interstitial H in amorphous In-Sn-Zn oxide (In:Sn:Zn = 4:1:1), 150-atom sample no. 4, Fermi level at the conduction band minimum, against ½H2 by HISS (remark: a learned potential made the glass; not checked against measurements) -> minimum formation energy among the sites for charge +1 -1.07 eV, ΔEf(q = -1) at the lowest-energy site, with q = -1 limited to the hydride 0.80 eV
a-In₂O₃ containing one V_O, 180-atom sample no. 2, Fermi level at the conduction band minimum, against ½O2 by r2SCAN (remark: a learned potential made the glass; not checked against measurements) -> minimum formation energy among the sites for charge +2 0.71 eV
interstitial H in amorphous In-Sn oxide (In:Sn = 5:1), 155-atom sample no. 1, Fermi level at the conduction band minimum, against ½H2 by DD-PBE0 (remark: a learned potential made the glass; not checked against measurements; includes a lasting rearrangement of the glass) -> formation energy of a hydroxyl with two nearby trapped electrons at the most stable site in charge state -1 0.36 eV
interstitial hydrogen in amorphous indium gallium zinc oxide (In:Ga:Zn = 1:1:4), 156-atom sample no. 6, Fermi level at the conduction band minimum, against ½H2 by HSE06 (remark: a learned potential made the glass; not checked against measurements) -> formation energy of a hydroxyl with two nearby trapped electrons at the most stable site in charge state -1 0.38 eV
interstitial hydrogen in amorphous indium silicon zinc oxide (In:Si:Zn = 3:1:2), 145-atom sample no. 1, Fermi level at the conduction band minimum, against ½H2 by HSE06 (relaxed in HSE06) (remark: a learned potential made the glass; not checked against measurements) -> minimum formation energy among the sites for charge +1 -1.03 eV, ΔEf(q = -1) at the lowest-energy site, with q = -1 limited to the hydride 0.89 eV
interstitial H in amorphous In-Ge oxide (In:Ge = 5:1), 155-atom sample no. 6, Fermi level at the conduction band minimum, against ½H2 by r2SCAN (remark: a learned potential made the glass; not checked against measurements) -> minimum formation energy among the sites for charge +1 -1.57 eV, ΔEf(q = -1) at the lowest-energy site, with q = -1 limited to the hydride 1.21 eV
interstitial hydrogen in amorphous indium tin zinc oxide (In:Sn:Zn = 3:1:2), 145-atom sample no. 5, Fermi level at the conduction band minimum, against ½H2 by HSE06 (remark: a learned potential made the glass; not checked against measurements) -> minimum formation energy among the sites for charge +1 -1.51 eV, ΔEf(q = -1) at the lowest-energy site, with q = -1 limited to the hydride 1.19 eV
interstitial H in amorphous In-Ga-Zn oxide (In:Ga:Zn = 2:3:1), 174-atom sample no. 2, Fermi level at the conduction band minimum, against ½H2 by HSE06 (remark: a learned potential made the glass; not checked against measurements) -> formation energy of a hydroxyl with two nearby trapped electrons at the most stable site in charge state -1 -0.07 eV
interstitial H in amorphous In-Ga-Mg oxide (In:Ga:Mg = 1:1:1), 154-atom sample no. 3, Fermi level at the conduction band minimum, against ½H2 by HISS (remark: a learned potential made the glass; not checked against measurements; includes a lasting rearrangement of the glass) -> formation energy of a hydroxyl with two nearby trapped electrons at the most stable site in charge state -1 -0.20 eV
interstitial H in amorphous InGaZnO4 of low density (5.24 g/cm³), 168-atom sample no. 2, Fermi level at the conduction band minimum, against ½H2 by HSE06 (remark: a learned potential made the glass; not checked against measurements) -> formation energy of a hydroxyl with two nearby trapped electrons at the most stable site in charge state -1 0.05 eV
interstitial hydrogen in amorphous indium silicon oxide (In:Si = 5:1), 155-atom sample no. 2, Fermi level at the conduction band minimum, against ½H2 by HISS (remark: a learned potential made the glass; not checked against measurements; includes a lasting rearrangement of the glass) -> formation energy of a hydroxyl with two nearby trapped electrons at the most stable site in charge state -1 -0.67 eV
interstitial H in amorphous In-Mg oxide (In:Mg = 5:1), 145-atom sample no. 6, Fermi level at the conduction band minimum, against ½H2 by HSE06 (remark: a learned potential made the glass; not checked against measurements) -> minimum formation energy among the sites for charge +1 -1.67 eV, ΔEf(q = -1) at the lowest-energy site, with q = -1 limited to the hydride 1.22 eV
interstitial hydrogen in amorphous indium tin oxide (In:Sn = 9:1), 153-atom sample no. 2, Fermi level at the conduction band minimum, against ½H2 by HSE06 (remark: a learned potential made the glass; not checked against measurements) -> minimum formation energy among the sites for charge +1 -1.64 eV, ΔEf(q = -1) at the lowest-energy site, with q = -1 limited to the hydride 1.13 eV